Simulation summary

Compound & Symmetry & System & Method & Remark & Result \\
\hline
SiO2 on Si0.75Ge0.25(001) strained to Si & - & O atom (bonded to 2 Si at 1.60 Å with an angle of 164°; 5.5 Å from the defect's centre; 3.6 Å into the amorphous SiO2 from the interface) at interstitial H (charge +1; 4.8 Å into the amorphous SiO2 from the interface) in a stack & HSE06 ΔSCF & atoms' shifts narrowly missed their lab check; one small model of the interface; the alloy is an ordered stand-in & O 1s core-level shift with respect to the mean binding energy in the interior of a-SiO$_{2}$ without the defect 0.54 eV \\
non-crystalline Ga-Zn oxide of metal composition Ga:Zn = 5:1 & - & O atom (of a hydroxyl; neighbours Ga at 1.88 Å (which has 5 O), Ga at 2.07 Å (5 O); H at 0.989 Å; 0.99 Å from the defect) at interstitial H (charge -1; as a hydroxyl; nearest metals Ga at 2.3 Å, Ga at 2.6 Å, Ga at 2.7 Å, Zn at 3.0 Å and Ga at 3.2 Å) & r2SCAN ΔSCF & a learned potential made the glass; metals trap two of the electrons; includes a lasting rearrangement of the glass; without the cell's charged background, about 0.2 eV higher per unit of positive charge & O 1s core-level binding energy shift relative to the O average in the defect-free film 0.58 eV \\
cation-terminated In$_{0.5}$Ga$_{0.5}$As(001)/Al$_{2}$O$_{3}$ heterostructure & - & O atom (bonded to 1 Ga at 1.83 Å, 1 Al at 1.86 Å and 1 In at 2.24 Å; 1.8 Å from the defect's centre; 0.4 Å into the amorphous Al2O3 from the interface) at a Ga dangling bond (backed by two As and one O) (charge +1; 0.8 Å into the In0.5Ga0.5As from the interface) in a stack & HSE06 ΔSCF & atoms' shifts narrowly missed their lab check; one small model of the interface; the alloy is an ordered stand-in & O 1s core-level shift with respect to the mean binding energy in the interior of a-Al$_{2}$O$_{3}$ without the defect -0.11 eV \\
a-HfO$_{2}$/a-In$_{3}$GaZn$_{2}$O$_{8}$ stack & - & O atom (bonded to 3 Hf at 1.99 to 2.61 Å and 1 Ag at 2.35 Å; bonded to the added Ag; 1.2 Å into the amorphous HfO2 from the interface) at interstitial Ag (charge +1; 0.5 Å into the amorphous In3GaZn2O8 from the interface) in a stack & r2SCAN ΔSCF on HSE06 geometries & atoms' shifts narrowly missed their lab check; one small model of the interface; includes a wider rearrangement of the stack; atoms move off their sites & O 1s core-level shift with respect to the mean binding energy in the interior of a-HfO$_{2}$ without the defect 0.15 eV \\
o-phase Hf$_{0.5}$Zr$_{0.5}$O$_{2}$ MIM stack (TiN(111) electrodes, O excess of 5.6 atoms nm⁻²) & - & O atom (bonded to 1 Ti at 1.92 Å and 2 Zr at 2.00 to 2.06 Å; 2.5 Å from the defect's centre; 1.9 Å into the orthorhombic Hf0.5Zr0.5O2 from the electrode's outer plane that the polarization points away from) at interstitial N (1.4 Å outside the electrode's outer plane that the polarization points away from) in a stack & r2SCAN ΔSCF & atoms' shifts narrowly missed their lab check; one small model of the interface; the oxide has a head-to-head domain wall; includes a wider rearrangement of the stack; atoms move off their sites; the shift's zero is unsure by a few tenths of an eV & O 1s BE shift with respect to the mean pristine orthorhombic Hf$_{0.5}$Zr$_{0.5}$O$_{2}$ line between 3 and 5.5 Å from the metal -1.71 eV \\
non-crystalline Ga-Zn oxide of metal composition Ga:Zn = 1:2 & - & O atom (neighbours Ga at 1.87 Å (which has 4 O), Ga at 1.95 Å (4 O), Zn at 2.07 Å (4 O), Zn at 2.16 Å (4 O); 2.89 Å from the defect) at an O vacancy (charge +2; the missing O was bonded to 3 Zn; nearest metals Zn at 2.1 Å, Zn at 2.7 Å, Zn at 2.7 Å, Ga at 3.2 Å and Zn at 3.3 Å) & r2SCAN ΔSCF & not checked against measurements; a learned potential made the glass; includes a lasting rearrangement of the glass; without the cell's charged background, about 0.2 eV higher per unit of positive charge & O 1s core-level binding energy shift relative to the O average in the defect-free film 0.68 eV \\
hydroxylated hexagonal La2O3(0001), with 10.0 OH per nm² & - & surface O atom (bonded to H and 3 La, and to Zr of the adsorbate; donating an H bond to O; 0.1 Å below the adsorbate-free surface's top heavy atom) beside the adsorbed product of the step O-Zr(NMe2)3* + H2O → O-Zr(NMe2)2(OH)* + HNMe2 (earlier: Zr(NMe2)4 binds at O-H and loses NMe2 as HNMe2), coverage 0.83 per nm² & HSE06 ΔSCF on r2SCAN+rVV10 geometries & its lab check passed, but had no case like this; one of several forms of this termination; the surface is metastable, as it has a lower form; the substrate's O line converged slowly; the product may have lower forms; a little less sure, as it converged slowly & O 1s core-level shift with respect to the substrate line 2.11 eV \\
amorphous HfO2 on amorphous InGa3Zn2O8 & - & O atom (bonded to 1 N at 1.49 Å, 1 Ga at 1.91 Å and 1 Zn at 2.19 Å; bonded to the added N; 6.0 Å into the amorphous InGa3Zn2O8 from the other interface) at an O vacancy with added N (charge +1; 6.7 Å into the amorphous InGa3Zn2O8 from the interface) in a stack & r2SCAN ΔSCF on HSE06 geometries & atoms' shifts narrowly missed their lab check; one small model of the interface; includes a wider rearrangement of the stack & XPS binding-energy shift of O 1s from the same atom's defect-free value 2.03 eV \\
Al2O3 on Ge(001) & - & O atom (bonded to 1 Al at 1.90 Å and 2 Ge at 1.90 to 1.91 Å; 4.2 Å from the defect's centre; 0.6 Å into the amorphous Al2O3 from the interface) at a Ge dangling bond (backed by three Ge) with N in place of the Ge (charge 0; 1.2 Å into the Ge from the interface) in a stack & r2SCAN ΔSCF on HSE06 geometries & atoms' shifts narrowly missed their lab check; one small model of the interface & XPS binding-energy shift of O 1s from the same atom's defect-free value -0.03 eV \\
SiO$_{2}$/Si(001) interface at a compressive biaxial strain of 1.5% & - & O atom (bonded to 2 Si at 1.65 to 1.68 Å with an angle of 137°; 2.9 Å from the defect's centre; 0.5 Å into the Si from the interface) at a Si vacancy (charge 0; 2.1 Å into the Si from the interface) in a stack & HSE06 ΔSCF & atoms' shifts narrowly missed their lab check; one small model of the interface; includes this model's interface dipole & O 1s core-level shift with respect to the mean binding energy in the interior of a-SiO$_{2}$ without the defect -1.69 eV \\
4H-carborundum & P6$_{3}$mc & complex of Si on the C site and O incorporated on the C sublattice ($\mathrm{Si_{C}}$–$\mathrm{O_{C}}$), 4H polytype, charge 0, on the C site with 4 Si at 1.89 Å, atom: O with 2 Si at 1.67 Å, part of the defect & HSE06 ΔSCF on r2SCAN geometries & such values missed their lab check & O 1s BE shift referenced to the oxygen-on-carbon defect with charge +2 -2.83 eV \\
Al$_{2}$O$_{3}$/4H-SiC(0001) interface & - & O atom (bonded to 1 C at 1.44 Å and 1 Al at 1.75 Å with an angle of 138°; 2.4 Å from the defect's centre; 0.5 Å into the amorphous Al2O3 from the interface at the C face (000-1) of 4H-SiC) at an O vacancy (charge -1; spin moment 1 μB; 1.8 Å into the amorphous Al2O3 from the interface at the C face (000-1) of 4H-SiC) in a stack & r2SCAN ΔSCF on HSE06 geometries & atoms' shifts narrowly missed their lab check; one small model of the interface; the mean of any spin-split line & XPS binding-energy shift of O 1s from the same atom's defect-free value -0.33 eV \\
amorphous multicomponent oxide with In, Ga and Zn cations in a mole ratio of 5:1:6 & - & O atom (of a hydroxyl; neighbours Ga at 1.96 Å (which has 5 O), In at 2.18 Å (6 O), Zn at 2.33 Å (5 O); H at 0.974 Å; 0.97 Å from the defect) at interstitial H (charge -1; as a hydroxyl; nearest metals Zn at 2.4 Å, Zn at 2.4 Å, Zn at 2.4 Å, Ga at 2.6 Å and In at 2.7 Å) & LAK ΔSCF on r2SCAN geometries & a learned potential made the glass; it may ionize in a larger cell; metals trap two of the electrons, and in HSE06 such forms are almost never as stable as charge +1; includes a lasting rearrangement of the glass; without the cell's charged background, about 0.2 eV higher per unit of positive charge & O 1s core-level binding energy shift relative to the O average in the defect-free film 1.93 eV \\
amorphous In-Ga-Zn oxide (In:Ga:Zn = 1:1:4) & - & O atom (of a hydroxyl; neighbours Zn at 2.03 Å (which has 5 O), Zn at 2.06 Å (4 O), In at 2.33 Å (6 O); H at 0.997 Å; 1.0 Å from the defect) at interstitial H (charge +1; as a hydroxyl; nearest metals Zn at 2.4 Å, In at 2.5 Å, Zn at 2.5 Å, In at 2.6 Å and Zn at 2.7 Å) & HSE06 ΔSCF on r2SCAN geometries & a learned potential made the glass; includes a lasting rearrangement of the glass; without the cell's charged background, about 0.2 eV higher per unit of positive charge & O 1s core-level binding energy shift relative to the O average in the defect-free film 0.61 eV \\
amorphous multicomponent oxide with In, Ga and Zn cations in a mole ratio of 3:2:1 & - & O atom (neighbours Ga at 1.93 Å (which has 4 O), Zn at 1.97 Å (4 O), Ga at 2.00 Å (4 O), In at 2.21 Å (5 O); 2.47 Å from the defect) at an O vacancy (charge +2; the missing O was bonded to 2 In, 1 Ga and 1 Zn; nearest metals Ga at 2.0 Å, In at 2.1 Å, Zn at 2.2 Å, In at 2.2 Å and In at 3.4 Å) & LAK ΔSCF on r2SCAN geometries & not checked against measurements; a learned potential made the glass; without the cell's charged background, about 0.2 eV higher per unit of positive charge & O 1s core-level binding energy shift relative to the O average in the defect-free film 1.29 eV \\
amorphous SiO$_{2}$ on an amorphous InGaZnO$_{4}$ substrate (structural model 2) & - & O atom (bonded to 2 Ga at 1.88 to 1.94 Å and 1 Zn at 1.93 Å; 2.9 Å from the defect's centre; 3.5 Å into the amorphous InGaZnO4 from the interface) at an O vacancy with added 2 Cl (charge 0; 1.9 Å into the amorphous InGaZnO4 from the interface) in a stack & PBEsol ΔSCF on HSE06 geometries & atoms' shifts narrowly missed their lab check; one small model of the interface; includes a wider rearrangement of the stack & XPS binding-energy shift of O 1s from the same atom's defect-free value -0.38 eV; initial-state O 1s binding energy shift relative to the same atom in the defect-free structure -0.55 eV; contribution of final-state screening to the oxygen 1s XPS shift compared with the same atom without the defect 0.17 eV \\